DFT results

Task: estimate the r²SCAN result for monoclinic Zn2HgBiI3 (space group Pm, monoclinic) (remark: without LO-TO splitting).
Answer: highest optical phonon frequency at Γ 205 cm⁻¹

Q: What does PET-MAD-S 1.6 (machine-learned potential) give for Hf4AlPC2 (space group P-6m2) (on the lattice of Hf4InPC2) (remark: without LO-TO splitting)?
A: The highest optical phonon frequency at Γ is 543 cm⁻¹.

Q: What does r²SCAN give for rhombohedral B5P3AsSb (space group R3m, rhombohedral) (remark: without LO-TO splitting)?
A: The highest optical phonon frequency at Γ is 809 cm⁻¹.

Task: estimate the MACE-MPA-0 (machine-learned potential) result for tetragonal TaPd6Sn (space group P4/mmm, tetragonal) (remark: without LO-TO splitting).
Answer: highest optical phonon frequency at Γ 212 cm⁻¹